Calculated properties

monoclinic hafnium oxide, defect pair of a niobium atom occupying a hafnium lattice site and a barium atom occupying a hafnium lattice site (Nb_Hf–Ba_Hf), charge 0, spin 1/2, about C1 symmetry, nucleus: Hf with 7 O at 2.00 to 2.77 Å, 2.77 Å from the atom with the most spin by PBEsol on HSE06 geometries (remark: this charge is never the stable one; the isotropic part lacks core polarization) → Hf-177 isotropic HFCC -11.8 MHz, ¹⁷⁷Hf dipolar HFC A_dip (A∥ = A_iso + 2A_dip) 0.03 MHz